First-principles data

The Si–O complex (Si_{Hf}–O_{i}) in m-HfO2 (charge -1, spin 1/2, about C1 symmetry, nucleus: O with 3 Hf at 2.09 to 2.15 Å, 4.45 Å from the atom with the most spin) was studied in DD-PBE0 on HSE06 geometries (remark: this charge is never the stable one), where its ¹⁷O hyperfine coupling (A_xx + A_yy + A_zz)/3 equals -7.24 MHz, its anisotropic part b of the ¹⁷O hyperfine interaction (A∥ = a_iso + 2b) equals -2.65 MHz, its quadrupolar coupling constant χ of oxygen-17 equals 1.04 MHz and its Voronoi spin population of the atom equals 0.015 electrons.

Within r2SCAN on HSE06 geometries, an Au dopant on a Si site (AuSi) in quartz (SiO2) (P3221, no. 154) (charge -2, spin 1/2, about C1 symmetry, nucleus: O with 2 Si at 1.61 to 1.62 Å, 3.49 Å from the atom with the most spin) (remark: in a test radical the isotropic part was over 25% off the all-electron value) is found to have a ¹⁷O hyperfine coupling (A_xx + A_yy + A_zz)/3 of -4.96 MHz and an anisotropic part b of the ¹⁷O hyperfine interaction (A∥ = a_iso + 2b) of -1.04 MHz.